DFT results

* magnesium oxide (Fm-3m), nitrogen incorporated on the oxygen sublattice, charge +2, spin 1/2, about C2v symmetry, nucleus: Mg with 5 O at 1.93 to 2.16 Å and 1 N at 1.98 Å, 1.98 Å from the atom with the most spin, mean of 2 alike: DD-PBE0 on HSE06 geometries (remark: this charge is never the stable one; the isotropic part lacks core polarization) isotropic ²⁵Mg hyperfine coupling a 2.18 MHz, axial ²⁵Mg hyperfine coupling b (A∥ = a + 2b) -0.30 MHz
* α-quartz SiO2 (P3221), Mg on Si's site next to N on O's site, charge +1, spin 1, about C1 symmetry, nucleus: Mg with 4 O at 1.84 to 2.19 Å, part of the defect, 3.49 Å from the atom with the most spin: PBEsol on HSE06 geometries (remark: the isotropic part lacks core polarization) isotropic ²⁵Mg hyperfine coupling a 0.17 MHz, axial ²⁵Mg hyperfine coupling b (A∥ = a + 2b) -0.10 MHz
* beta-silicon nitride (P63/m), magnesium-vacancy pair (Mg_Si–V_N), charge 0, spin 1/2, on the N site with 3 Si at a mean 1.73 Å, about Cs symmetry, nucleus: Mg with 3 N at 1.93 to 1.94 Å, part of the defect, 3.2 Å from the atom with the most spin: r²SCAN on HSE06 geometries (remark: this charge is never the stable one; the isotropic part lacks core polarization) isotropic ²⁵Mg hyperfine coupling a -8.16 MHz, axial ²⁵Mg hyperfine coupling b (A∥ = a + 2b) -1.55 MHz
* 4H-silicon carbide, magnesium incorporated on the silicon sublattice, 4H polytype, charge -1, spin 1/2, on the quasi-cubic site of Si, about Cs symmetry, nucleus: Mg with 4 C at 2.06 to 2.18 Å, part of the defect, 2.18 Å from the atom with the most spin: PBEsol on HSE06 geometries (remark: a mean over unlike nuclei or directions; the isotropic part lacks core polarization) isotropic ²⁵Mg hyperfine coupling a 2.49 MHz, axial ²⁵Mg hyperfine coupling b (A∥ = a + 2b) -2.28 MHz
* B4 zinc oxide, magnesium-vacancy pair (Mg_Zn–V_Zn), charge +1, spin 3/2, about Cs symmetry, nucleus: Mg with 4 O at 1.92 to 1.98 Å, part of the defect, 4.74 Å from the atom with the most spin: DD-PBE0 on HSE06 geometries (remark: the isotropic part lacks core polarization) isotropic ²⁵Mg hyperfine coupling a 0.28 MHz, axial ²⁵Mg hyperfine coupling b (A∥ = a + 2b) -0.04 MHz